{"formula": "La₂HgO₄", "sg": "C2/m, monoclinic", "case": "neutral oxygen vacancy, oxygen-rich environment", "xc": "r2SCAN", "formation energy [eV]": 2.33}